DFT results

DFT (r2SCAN) predicts that Ni-site Co in InNiO3 [R3c, no. 161] (1 in 8) (remark: doubtful: it includes the strain energy of another functional's geometry) has a substitutional energy of -0.22 eV.

DFT (PBEsol) predicts that Pd5AgAu2 [Cmmm] has a bulk modulus of 185 GPa.

DFT (PBEsol) predicts that Fe2AlB2 [P4/mbm] has a formation enthalpy of -0.43 eV/atom.

optB88-vdW gives the (100) surface of PdZn3 [I4/mmm] (9.4 Å film) a work function of 4.46 eV.

SCAN+rVV10 gives a (100)-oriented BeZnS2 surface [Pna21, no. 33] (9.3 Å film) (remark: doubtful: it includes the strain energy of another functional's geometry) a surface energy σ of 0.67 J/m^2.

DFT (PBEsol) gives neutral Ag on the Cu site in Sc4Pt2AgCu [R-3m, no. 166] (32-atom cell) a density of states within about 0.4 eV of the Fermi energy of 0.718 states/eV per atom.

r2SCAN+D3(BJ) gives Al-site Si (site 2 of 3) in In2Ga2Al3N7 [R3m, no. 160] (11.1% Si) a calculated widest DOS gap near the Fermi level EF of 0.898 eV and a calculated occupied-unoccupied gap of 0.000 eV.

r2SCAN+D3(BJ) gives a neutral Se vacancy defect in TaMo3S6Se2 [P-6m2, no. 187] (48-atom cell) a mean radial shift ⟨Δr⟩ of the defect's first neighbours (negative if inward) of -0.102 Å and a largest host-atom relaxation distance of 0.148 Å.

DFT (PBEsol) gives Te-site Sb (site 4 of 6) in ordered Mg0.25Cd0.625Hg0.125Te [Cm, no. 8] (6.25% Sb) (remark: doubtful: the moment doesn't fit the electron count, so bands are partly filled on this k-mesh) a calculated widest DOS gap near the Fermi level EF of 0.598 eV and a calculated occupied-unoccupied gap of 0.000 eV.

DFT (PBEsol) predicts that a (11-20)-oriented Na3LuCl6 surface [R-3, no. 148] (14.0 Å film) has a surface energy σ of 0.29 J/m^2.

DFT (PBEsol) predicts that the (100) surface of TiRh2Sn [I4/mmm] (4.1 Å film) has a density of states within about 0.2 eV of the Fermi energy of 1.036 states/eV per atom.

BEEF-vdW predicts that Ag5ZnAs [P4/mmm, no. 123] has a density of states within about 0.4 eV of the Fermi energy of 0.307 states/eV per atom.

DFT (r2SCAN) gives Ti4Co5Ag [P4/mmm] a length of lattice vector a of 2.993 Å, a lattice parameter c of 14.50 Å, a density ρ of 7.594 g/cm3, an average nearest-neighbour interatomic distance of 2.500 Å and a minimum interatomic distance of 2.405 Å.

PBEsol+D3(BJ) predicts that Ga substituting for Si (site 2 of 2) in GeSi2N4 [P21/m] (25% Ga) (remark: doubtful) has a net spin magnetic moment per cell of 0.470 Bohr magnetons and a maximum local spin moment of 0.227 Bohr magnetons.

r2SCAN+rVV10 gives a neutral S vacancy (site 3 of 4) in ZrTaMo2S8 [P-6m2] (36-atom cell, from the pure elements) (remark: doubtful: the cells may differ in a second way, such as a distortion that only some of them made, so their differences needn't come from the stated change) a defect formation energy of 3.57 eV.

DFT (PBEsol) gives Co-site Zn in NbCoB2 [Pnma, no. 62] (1 in 8) a density of states within about 0.4 eV of the Fermi energy of 0.514 states/eV per atom.